Formula; Space group; Case; Functional; Remark; Shortest interatomic distance [angstrom]
Hf6CN5; C2/m; -; r²SCAN; -; 2.226
Fe4Ni; C2/m; -; PBE; -; 2.447
Na2TeO3; Pma2; (100) surface, 5.3 Å film; r²SCAN; doubtful; 1.887
ordered NiGe0.5Si0.5; P21/m; -; PBEsol; -; 2.263
Fe2CoNi; Cm; -; PBE; -; 2.469
Pb3Cd2Te5; C2/m; -; PBEsol; -; 3.002
Li2LuBiS4; C2/m; -; PBEsol; -; 2.661
LaTaO4; C2/c; -; PBEsol; -; 1.869
ordered GeS0.5Te0.5; Cm; -; PBEsol; -; 2.508
ordered W0.5Mo0.5GeSi; C2/m; -; PBE; -; 2.644
Cu2NI; C2; -; PBEsol; -; 1.835
B3N2P; Cm; -; PBE; -; 1.416
Ge2SiN4; P21/m; -; PBE; -; 1.738
thortveitite (scandium disilicate); -; -; PBEsol; -; 1.617
YAl4N5; C2/m; -; PBEsol; -; 1.975
nickel trialuminide; C2/m; -; PBEsol; -; 2.546
NbVO5; Cm; -; r²SCAN; -; 1.600
Ti3NbCN3; Cm; -; PBEsol; -; 2.089
ordered Na0.5Li0.5AlO2; C2/m; -; PBEsol; -; 1.909
TiVGeSi3; C2; -; PBE; -; 2.512
IrPt; C2/m; -; PBE; -; 2.687
Ru2GaP; P21; -; PBEsol; -; 2.299
MoGeSi; P21/m; -; PBE; -; 2.477
Al2Cu; C2/m; -; PBE; -; 2.613
WGeSi; C2/m; -; PBE; -; 2.609
SnGe2N4; P21/m; -; PBE; -; 1.858
CdAl5; P2/m; -; PBE; -; 2.785
ordered Hf0.5Ti0.5O2; P21/m; -; PBE; -; 1.749
defect stannite zinc thiogallate; -; (101) slab, 18.6 Å film; r²SCAN; doubtful; 2.139
NiCuSe2S2; P2/m; -; PBEsol; -; 2.104
Al2GeSiO7; Cm; -; PBEsol; -; 1.593
Ga4Al2Sb3As3; Cm; -; PBEsol; -; 2.456